Computed values

Task: estimate the HISS result for a Si dangling bond with C, C, N back bonds plus an extra O, near the interface of nitrided SiO$_2$ and 4H-SiC(11$\bar{2}$0) (4H-SiC side, 0.7 Å from interface no. 2) (remark: one site in one model; shallow levels aren't counted; a lower structure may be missing).
Answer: stable charge with the Fermi level at the VBM of 4H-SiC 0.00 e and stable charge with the Fermi level at the CBM of 4H-SiC -1 e